| Compound | Symmetry | Theory | g(EF) [per eV per atom] |
|---|---|---|---|
| Ag3 Cl6 F2 Ir1 | C2/m | DFT (r2SCAN) | 0.52 |
| Ag1 Ga1 In1 | Pmmm | DFT (r2SCAN) | 0.30 |
| Ga4 Sc4 Y5 | I4/m | DFT (r2SCAN) | 0.72 |
| RuOF | P41212 | DFT (r2SCAN) | 0.024 |
| YCuP2 | Fmm2 | DFT (r2SCAN) | 0.16 |
| Ga6 Mg2 Sr1 | Immm | DFT (r2SCAN) | 0.27 |
| CaLaMg2Co | P4/mmm | DFT (r2SCAN) | 0.54 |
| Ca1 Cu8 Zn4 | I4/mmm | DFT (r2SCAN) | 0.34 |